## α-cristobalite SiO2(101) with 4.9 single silanols per nm², then modified (added HF: 3.7 per nm²), recoil ejection of HF from the surface, kick along the outward normal to the group HF as a whole, which has no covalent bonds to the surface and whose F lies 0.45 Å below the highest atom, 1.63 nm² cell at 0 K
DFT (r2SCAN) results
d(F-H) within the group, prior to the kick: 1.01 Å
H-O distance at its nearest contact with the surface (before the kick): 1.40 Å
net Bader charge on the group before the kick: -0.06 e
q<sub>Bader</sub> of the kicked F (before the kick): -0.83 e

## amorphous HfO2 with 6.7 OH per nm², reaction O-AlMeCl* + H2O → O-AlCl(OH)* + CH4 (co-reactant's ligand exchange; following O-H* + AlMe2Cl → O-AlMeCl* + CH4; the grafted Al is bonded to one O and one OH of the surface), 1.19 nm² cell
HSE06-D3(BJ)//r2SCAN+rVV10 results
remark: one patch of a glass that a learned potential made
E<sub>LUMO</sub> of the reacted slab vs. vacuum (any gas-phase product removed): -1.48 eV